Relaxed structures from a DFT study of the step O-MoO2Cl* + H2O → O-MoO2(OH)* + HCl (earlier: MoO2Cl2 binds at O-H and loses Cl as HCl) on amorphous InGaZnO4 with 6.9 OH per nm²

They can include metastable forms, forms that only their symmetry keeps from distorting, and reference structures, such as a clean host or a free molecule. Many lattices were held, and may come from another functional. Learned potentials proposed many of the starting structures, and made any amorphous part.

A slab (12 Ga, 14 H, 12 In, 1 Mo, 58 O and 12 Zn atoms), relaxed in r2SCAN+rVV10 with the first 49 atoms held:
109
Lattice="10.829 0 0 0.3179 10.7511 0 0 0 23" pbc="T T F"
H 6.159 1.301 4.788
H 9.985 6.903 4.75
O 6.706 1.677 5.482
H 1.832 8.44 5.487
O 10.09 6.826 5.7
O 8.868 9.608 5.8
H 6.772 5.285 5.884
O 2.513 8.651 6.131
H 3.297 10.146 6.311
O 6.423 4.947 6.713
Zn 3.717 7.121 6.652
Zn 6.086 3.032 6.78
O 2.601 5.678 6.766
Zn 0.766 6.134 6.838
Ga 9.493 8.29 6.821
In 7.698 0.346 6.874
O 3.888 10.652 6.912
O 5.386 7.717 7.192
O 0.259 7.92 7.801
O 4.489 2.702 7.864
Ga 4.83 9.322 7.923
O 7.258 2.042 8.019
O 1.716 3.176 7.993
Zn 1.709 9.127 7.986
H 9.552 5.044 8.146
O 6.345 10.305 8.126
In 2.622 1.39 8.152
O 10.501 5.272 8.197
O 8.415 7.617 8.2
In 3.377 4.463 8.328
In 6.727 6.307 8.395
O 9.246 10.39 8.537
O 0.994 0.127 8.631
O 3.435 8.628 8.993
O 4.987 5.459 9.332
Ga 10.218 0.599 9.431
In 5.629 1.426 9.35
O 8.09 4.944 9.369
O 9.913 2.411 9.484
Zn 8.079 2.971 9.499
In 7.68 9.351 9.533
In 0.573 3.853 9.64
In 10.23 7.105 9.588
O 3.678 0.929 9.87
O 2.184 5.177 9.933
Zn 4.381 7.154 10.131
O 6.286 7.765 10.135
O 6.467 2.804 10.714
Zn 2.419 8.978 10.718
O 0.556 8.521 10.625
O 6.563 0.062 10.744
O 1.552 2.366 10.894
Zn 5.639 4.546 11.034
O 10.4 5.538 10.966
Ga 8.673 4.975 11.192
O 8.748 8.307 11.242
O 9.956 0.344 11.28
Ga 2.937 1.225 11.652
O 3.305 7.319 11.655
Ga 7.081 7.519 11.819
Ga 10.272 9.336 11.856
O 8.922 3.306 11.973
In 2.295 5.413 12.023
O 7.167 5.696 11.977
O 3.088 10.106 12.083
In 10.761 2.171 12.213
O 4.184 4.505 12.31
In 6.512 1.291 12.361
O 4.456 1.722 12.693
Zn 4.105 8.592 12.909
O 6.021 8.412 13.029
O 1.605 1.291 13.236
O 0.987 4.047 13.303
O 1.282 6.595 13.531
Ga 4.778 3.369 13.631
O 10.81 9.572 13.603
O 7.51 0.033 13.752
O 6.648 2.915 13.804
Ga 8.435 3.364 13.787
Zn 1.9 10.247 13.901
H 1.815 7.306 13.959
O 9.78 2.129 14.226
O 9.136 4.968 14.348
Ga 7.036 9.254 14.321
Zn 9.271 0.323 14.523
Ga 0.252 5.351 14.521
O 2.853 8.619 14.457
O 8.325 7.997 14.638
O 5.284 5.234 14.692
In 1.554 2.552 14.855
O 3.654 2.996 15.115
Zn 10.307 8.491 15.17
H 3.235 8.493 15.335
Ga 8.604 6.37 15.427
O 5.819 9.53 15.704
O 10.408 6.686 15.781
O 1.362 0.681 15.862
H 3.839 3.55 15.892
O 1 4.271 15.948
H 5.246 8.393 16.207
O 9.975 10.128 16.184
Mo 5.495 5.819 16.309
H 6.103 10.175 16.358
H 2.047 0.526 16.521
O 4.751 7.482 16.505
H 10.811 10.548 16.452
O 7.293 5.888 16.631
H 0.608 4.361 16.822
O 4.7 4.703 17.324

A slab (12 Ga, 14 H, 12 In, 1 Mo, 58 O and 12 Zn atoms), relaxed in rev-vdW-DF2 with the first 49 atoms held:
109
Lattice="10.829 0 0 0.3179 10.7511 0 0 0 23" pbc="T T F"
H 6.159 1.301 4.788
H 9.985 6.903 4.75
O 6.706 1.677 5.482
H 1.832 8.44 5.487
O 10.09 6.826 5.7
O 8.868 9.608 5.8
H 6.772 5.285 5.884
O 2.513 8.651 6.131
H 3.297 10.146 6.311
O 6.423 4.947 6.713
Zn 3.717 7.121 6.652
Zn 6.086 3.032 6.78
O 2.601 5.678 6.766
Zn 0.766 6.134 6.838
Ga 9.493 8.29 6.821
In 7.698 0.346 6.874
O 3.888 10.652 6.912
O 5.386 7.717 7.192
O 0.259 7.92 7.801
O 4.489 2.702 7.864
Ga 4.83 9.322 7.923
O 7.258 2.042 8.019
O 1.716 3.176 7.993
Zn 1.709 9.127 7.986
H 9.552 5.044 8.146
O 6.345 10.305 8.126
In 2.622 1.39 8.152
O 10.501 5.272 8.197
O 8.415 7.617 8.2
In 3.377 4.463 8.328
In 6.727 6.307 8.395
O 9.246 10.39 8.537
O 0.994 0.127 8.631
O 3.435 8.628 8.993
O 4.987 5.459 9.332
Ga 10.218 0.599 9.431
In 5.629 1.426 9.35
O 8.09 4.944 9.369
O 9.913 2.411 9.484
Zn 8.079 2.971 9.499
In 7.68 9.351 9.533
In 0.573 3.853 9.64
In 10.23 7.105 9.588
O 3.678 0.929 9.87
O 2.184 5.177 9.933
Zn 4.381 7.154 10.131
O 6.286 7.765 10.135
O 6.467 2.804 10.714
Zn 2.419 8.978 10.718
O 0.549 8.524 10.65
O 6.543 0.051 10.768
O 1.554 2.373 10.943
O 10.41 5.532 10.987
Zn 5.613 4.541 11.065
Ga 8.67 4.972 11.213
O 9.949 0.349 11.3
O 8.746 8.301 11.266
Ga 2.947 1.223 11.678
O 3.308 7.315 11.671
Ga 7.074 7.522 11.842
Ga 10.271 9.337 11.908
O 8.912 3.304 12.029
O 7.154 5.688 12.008
In 2.271 5.411 12.055
O 3.075 10.101 12.108
In 10.761 2.169 12.273
In 6.534 1.293 12.391
O 4.18 4.518 12.373
O 4.465 1.71 12.733
Zn 4.112 8.582 12.946
O 6.03 8.402 13.086
O 1.608 1.289 13.318
O 0.99 4.057 13.374
O 1.251 6.634 13.56
Ga 4.762 3.36 13.694
O 10.78 9.577 13.676
O 7.497 0.035 13.828
O 6.64 2.917 13.869
Ga 8.43 3.398 13.859
Zn 1.88 10.228 13.937
H 1.82 7.321 14.011
O 9.782 2.155 14.311
O 9.13 5.011 14.426
Ga 7.006 9.258 14.417
O 2.849 8.602 14.505
Zn 9.235 0.355 14.641
Ga 0.264 5.382 14.598
O 5.283 5.302 14.795
O 8.302 8.032 14.839
In 1.542 2.555 14.955
O 3.674 2.972 15.203
Zn 10.297 8.526 15.308
H 3.242 8.514 15.394
Ga 8.6 6.375 15.579
O 5.728 9.568 15.758
O 10.422 6.703 15.901
O 1.366 0.702 16.009
H 3.866 3.539 15.986
O 1.043 4.313 16.04
H 5.212 8.413 16.348
O 10.037 10.192 16.299
Mo 5.484 5.821 16.443
H 5.971 10.288 16.364
H 10.905 10.619 16.507
H 2.088 0.572 16.649
O 4.752 7.495 16.685
O 7.292 5.843 16.783
H 0.618 4.388 16.912
O 4.658 4.666 17.411

A slab (12 Ga, 14 H, 12 In, 1 Mo, 58 O and 12 Zn atoms), relaxed in PBEsol with the first 49 atoms held:
109
Lattice="10.829 0 0 0.3179 10.7511 0 0 0 23" pbc="T T F"
H 6.159 1.301 4.788
H 9.985 6.903 4.75
O 6.706 1.677 5.482
H 1.832 8.44 5.487
O 10.09 6.826 5.7
O 8.868 9.608 5.8
H 6.772 5.285 5.884
O 2.513 8.651 6.131
H 3.297 10.146 6.311
O 6.423 4.947 6.713
Zn 3.717 7.121 6.652
Zn 6.086 3.032 6.78
O 2.601 5.678 6.766
Zn 0.766 6.134 6.838
Ga 9.493 8.29 6.821
In 7.698 0.346 6.874
O 3.888 10.652 6.912
O 5.386 7.717 7.192
O 0.259 7.92 7.801
O 4.489 2.702 7.864
Ga 4.83 9.322 7.923
O 7.258 2.042 8.019
O 1.716 3.176 7.993
Zn 1.709 9.127 7.986
H 9.552 5.044 8.146
O 6.345 10.305 8.126
In 2.622 1.39 8.152
O 10.501 5.272 8.197
O 8.415 7.617 8.2
In 3.377 4.463 8.328
In 6.727 6.307 8.395
O 9.246 10.39 8.537
O 0.994 0.127 8.631
O 3.435 8.628 8.993
O 4.987 5.459 9.332
Ga 10.218 0.599 9.431
In 5.629 1.426 9.35
O 8.09 4.944 9.369
O 9.913 2.411 9.484
Zn 8.079 2.971 9.499
In 7.68 9.351 9.533
In 0.573 3.853 9.64
In 10.23 7.105 9.588
O 3.678 0.929 9.87
O 2.184 5.177 9.933
Zn 4.381 7.154 10.131
O 6.286 7.765 10.135
O 6.467 2.804 10.714
Zn 2.419 8.978 10.718
O 0.558 8.521 10.626
O 6.551 0.06 10.752
O 1.55 2.361 10.916
Zn 5.638 4.544 11.042
O 10.407 5.538 10.964
Ga 8.679 4.972 11.187
O 8.749 8.305 11.242
O 9.958 0.343 11.28
O 3.305 7.317 11.65
Ga 2.945 1.223 11.66
Ga 7.084 7.509 11.813
Ga 10.278 9.336 11.859
O 8.93 3.315 11.985
In 2.303 5.396 12.034
O 7.174 5.69 11.982
O 3.092 10.098 12.088
In 10.764 2.164 12.238
O 4.202 4.517 12.33
In 6.508 1.286 12.372
O 4.456 1.727 12.707
Zn 4.118 8.579 12.901
O 6.032 8.384 13.049
O 1.61 1.267 13.267
O 0.998 4.031 13.328
O 1.327 6.568 13.565
O 10.794 9.549 13.614
Ga 4.789 3.378 13.657
O 7.483 0.022 13.801
O 6.657 2.893 13.814
Ga 8.438 3.369 13.798
Zn 1.878 10.21 13.883
H 1.872 7.303 13.986
O 9.763 2.11 14.225
Ga 7.048 9.22 14.34
O 9.148 4.953 14.408
O 2.852 8.589 14.44
Zn 9.249 0.313 14.55
Ga 0.281 5.344 14.556
O 5.334 5.193 14.716
O 8.331 8.001 14.758
In 1.588 2.542 14.881
O 3.683 2.987 15.151
Zn 10.303 8.502 15.233
H 3.253 8.442 15.321
Ga 8.621 6.348 15.502
O 5.801 9.505 15.73
O 10.431 6.685 15.816
O 1.354 0.689 15.915
H 3.87 3.569 15.927
O 1.03 4.259 15.983
H 5.301 8.463 16.165
O 10.089 10.171 16.197
Mo 5.507 5.805 16.334
H 10.972 10.612 16.347
H 6.115 10.103 16.43
O 4.772 7.459 16.463
H 2.045 0.541 16.585
O 7.305 5.871 16.699
H 0.57 4.293 16.838
O 4.674 4.698 17.339
